Calculated properties

compound & space group & system & theory & remark & ¹³C hyperfine A-tensor eigenvalue closest to zero [MHz] & ¹³C hyperfine principal value A_2 (intermediate in magnitude) [MHz] & A(¹³C) principal value (largest in magnitude) [MHz] & core spin-polarisation contribution to the ¹³C Fermi contact term [MHz] \\
\hline
4H-silicon carbide & - & pair made of a S atom occupying a C lattice site and a B atom occupying a C lattice site (S_C–B_C), 4H polytype, charge 0, spin 1/2, on the hexagonal site of C and the quasi-cubic site of C, about C1 symmetry, nucleus: C with 4 Si at 1.84 to 1.89 Å, 1.84 Å from the atom with the most spin & HSE & probably depends on the cell's size & 37.4 & 37.9 & 39.6 & 1.17 \\
carbon (C) & Fd-3m & pair made of Be on a lattice site and As on a lattice site (Be_C–As_C), charge 0, spin 1/2, about C3v symmetry, nucleus: C with 4 C at 1.53 to 1.54 Å, 4.91 Å from the atom with the most spin, mean of 3 alike & HSE & - & 11.6 & 11.8 & 18.3 & -1.82 \\